Calculated properties

La₃CuO₆ (Cmc2₁, No. 36) | r²SCAN | stiffness matrix element C44 28.8 GPa | stiffness matrix element C55 30.1 GPa | stiffness matrix element C66 31.6 GPa
NaNbO2F2 (P21/c) | r²SCAN | stiffness matrix element C11 53.3 GPa | stiffness matrix element C12 27.6 GPa | stiffness matrix element C13 37.2 GPa | stiffness matrix element C22 104 GPa | stiffness matrix element C23 28.8 GPa | stiffness matrix element C33 122 GPa
BaZnO₂ (Cmcm, No. 63) | r²SCAN | Pugh ratio (K/G) 2.07 | longitudinal elastic wave velocity (vl) 5.13 km/s | transverse sound velocity 2.78 km/s | average sound velocity 3.11 km/s | ΘD 371 K | minimum lattice thermal conductivity 0.96 W/mK
La₂MgAg₄Zn₃ (P4̄m2, No. 115) | r²SCAN | mean La Bader volume 24.2 Å^3 | mean Mg Bader volume 7.8 Å^3 | mean Ag Bader volume 25.7 Å^3 | mean Zn Bader volume 19.0 Å^3